Calculated properties

[r2SCAN meta-GGA] (100)-oriented Co₂NiAg surface [I4/mmm], d_slab = 5.4 Å: work function = 4.5 eV
[TASK] (111)-oriented L12 ZrPt₃ surface, d_slab = 9.2 Å: work function = 4.7 eV
[HSEsol] vanadium(III) oxide (V₂O₃) [C2/m], (100) slab, d_slab = 19.9 Å: work function = 5.1 eV; vs experiment: V2O3 (R-3c): work function = 4.9 eV (photoemission spectroscopy)
[rev-vdW-DF2] (110)-oriented RhBi₄ surface [P4/nbm], d_slab = 19.9 Å: work function = 4.1 eV
[r2SCAN meta-GGA] MnRhAs [P63mc], (11-20) surface, 8.1 Å film: work function = 4.7 eV
[rev-vdW-DF2] (101)-oriented Sr₂Cu₆As₅ surface [I4/mmm], d_slab = 12.4 Å (remark: doubtful: the cells may differ in a second way, such as a distortion that only some of them made, so their differences needn't come from the stated change): work function = 4.4 eV
[HSE06 hybrid DFT] (101)-oriented Sr₂Cu surface [I4/mcm], d_slab = 10.3 Å (remark: doubtful: the cells may differ in a second way, such as a distortion that only some of them made, so their differences needn't come from the stated change): work function = 2.5 eV
[GAM] (101̄0)-oriented Hf₃PtCu₂Zn₃ surface [P6̄2m], d_slab = 17.7 Å: work function = 3.7 eV